formula & system & functional & remark & initial-state contribution to the O 1s binding energy shift from the average over O atoms in the defect-free film [eV] & defect-induced initial-state shift in the O 1s binding energy of the same atom [eV] \\
\hline
a-InGaZnO$_{4}$ at a low density of 4.75 g/cm³ & O atom (bonded to 2 In and 1 Ga; to 2 In, 1 Ga and 1 Zn without the defect; 2.31 Å from the defect) at an O vacancy (charge +2; the missing O was bonded to 2 In and 1 Ga; nearest metals In at 2.1 Å, In at 2.3 Å, Ga at 2.7 Å, Ga at 3.3 Å and Ga at 3.9 Å) & r²SCAN & not checked against measurements; a learned potential made the glass; without the cell's charged background, about 0.2 eV higher per unit of positive charge; with the core hole its sign may differ & 0.23 & 0.11 \\